DFT results

We ran PBEsol on HSE06 geometries on silicon-site tungsten in 4H-carborundum (4H polytype, charge -1, spin 3/2, on the hexagonal site of Si, about C3v symmetry, nucleus: C with 4 Si at 1.88 to 1.90 Å, 3.6 Å from the atom with the most spin, mean of 3 alike) (remark: a mean over unlike nuclei or directions) and found that its A_iso(¹³C) is 6.71 MHz, its ¹³C anisotropic hyperfine parameter b (A∥ = a + 2b) is 0.28 MHz and its net spin within the atom's Voronoi cell is 0.008 electrons.